First-principles data

## Fe2PtCu8 in C2/m
PBEsol results
net moment: 0.48 μB per atom

## Mn4FeNi3 in Pmmm, +2% axial strain along [010] at fixed cross-section
PBEsol results
density of states within about 0.2 eV of the Fermi level: 0.900 states/eV per atom
spin polarisation near the Fermi level: 6.61 %
largest spin moment on one atom: 3.433 μB
energy relative to the unstrained cell: 4.045 meV/atom
uniaxial stress, positive in tension: 5.700 GPa

## Pb6SSe3Te2 in P3m1
PET-OMAD-S (machine-learned potential) results
elastic constant C44: 41.86 GPa
Poisson's ratio (Hill average): 0.293
longitudinal speed of sound in a polycrystal: 3.037 km/s
transverse speed of sound in a polycrystal: 1.643 km/s
elastic Debye temperature: 176.6 K

## La2InTe in R-3m
PBEsol+SOC results
calculated band gap: 0.00 eV

## La2SnBr2 in R-3m, biaxial ε_∥ = -1%, (0001) plane
HSE06+D3 results
lattice constant a: 4.502 Å
lattice constant c: 30.66 Å
density: 5.149 g/cm³
mean distance to the nearest neighbour: 3.118 Å
shortest distance from La to its first shell of neighbours: 3.102 Å
longest distance from La to its first shell of neighbours: 3.184 Å

## RaPtCl6 in R-3m
PBEsol results
remark: without LO-TO splitting
top optical phonon: 340 cm⁻¹

## Zr3W3Ir2 in Pmm2
HSE06 results
density of states within about 0.2 eV of the Fermi level: 0.491 states/eV per atom

## FeZn2Al6 in P-62m, biaxial ε_∥ = -0.5%, (0001) plane
PET-OMat-S (machine-learned potential) results
energy relative to the unstrained cell: 0.376 meV/atom
mean in-plane stress, positive in tension: -0.796 GPa

## Pb2CdS2Se in C2
PBEsol results
hole mass (harmonic mean over directions): 0.236 m_e
highest zone-centre vibration of the computed cell: 222.1 cm⁻¹
energy relative to the Imm2 order: 1.530 meV/atom

## FeGa2Al6 in P-62m
WC results
net moment: 0.04 μB per atom

## CoNiCu4Al4 in Cm
PET-OMat-S (machine-learned potential) results
lowest optical phonon at the zone centre (negative if imaginary): 91.87 cm⁻¹

## Cu2SiSe3 in Cc, biaxial ε_∥ = +2.25%, (010) plane
HSE06 results
calculated band gap: 1.29 eV

## Sc2Mn4SiGeC2 in Amm2, [100], [001] shear strain component = +2.25%
r2SCAN results
calculated band gap: 0.00 eV

## InAl3PAs3 in P3m1
PBEsol results
bulk modulus: 70 GPa

## AgH4C2N3Te2 in P21/c
r2SCAN+D3(BJ) results
energy of formation: 0.00 eV per atom

## LaAlO in P4/nmm, +2% biaxial strain in the (001) plane
PET-OMat-S (machine-learned potential) results
energy relative to the unstrained cell: 5.611 meV/atom
mean in-plane stress, positive in tension: 1.909 GPa

## CsLaS2 in R-3m, biaxial ε_∥ = +0.8%, (11-20) plane
r2SCAN results
remark: doubtful
hole mass (harmonic mean over directions): 0.852 m_e

## Ni6InSn2 in C2/m
PBEsol results
density: 9.497 g/cm³
mean distance to the nearest neighbour: 2.493 Å
lattice constant a: 8.686 Å
lattice constant b: 4.021 Å
lattice constant c: 7.697 Å
β of the conventional cell: 113.6 °

## W3As4 in I4/mmm
PBEsol results
volume: 15.8 Å³ per atom

## ZrTaSnS6 in Cm
r2SCAN+D3(BJ) results
lattice constant a: 13.28 Å
lattice constant b: 3.557 Å
lattice constant c: 8.618 Å
density: 4.909 g/cm³
mean distance to the nearest neighbour: 2.497 Å
β of the conventional cell: 104.2 °

## NbAuIn in P63/mmc, at the lattice parameters of NbAuAl
AM05 results
density of states within about 0.2 eV of the Fermi level: 0.700 states/eV per atom

## Hf2RuGe in P21/m
HSE06 results
calculated band gap: 0.00 eV

## Gd3Ag3Si2Ge in P-62m
r2SCAN results
volume: 20.7 Å³ per atom

## BaZrN2 in R-3m
PBEsol results
energy of formation: -1.26 eV per atom

## Pd2Sn in P63/mmc
HSE06 results
remark: doubtful: it includes the strain energy of another functional's geometry
energy of formation: -0.71 eV per atom

## TaZn2 in Fd-3m
vdW-DF-cx results
remark: doubtful: it includes the strain energy of another functional's geometry
energy of formation: -0.22 eV per atom

## TiCoPtZn in F-43m
LDA results
remark: not the ground state
volume: 12.9 Å³ per atom

## AgCd2InSe4 in I-42m
AM05 results
elastic constant C33: 64.74 GPa
elastic constant C44: 21.38 GPa
Poisson's ratio (Hill average): 0.376
longitudinal speed of sound in a polycrystal: 3.602 km/s
transverse speed of sound in a polycrystal: 1.607 km/s
elastic Debye temperature: 177.5 K

## HBr phase III
r2SCAN results
hole mass (harmonic mean over directions): 1.202 m_e

## La5SeP4 in R-3m
PET-MAD-S 1.6 (machine-learned potential) results
elastic constant C44: 57.20 GPa
Poisson's ratio (Hill average): 0.243
longitudinal speed of sound in a polycrystal: 4.815 km/s
transverse speed of sound in a polycrystal: 2.805 km/s
elastic Debye temperature: 306.0 K

## BaAl2ZrO6 in P4/mmm
r2SCAN results
remark: doubtful
hole mass (harmonic mean over directions): 1.877 m_e

## RbPaF6 in Cmme
LDA results
calculated smallest direct gap: 4.236 eV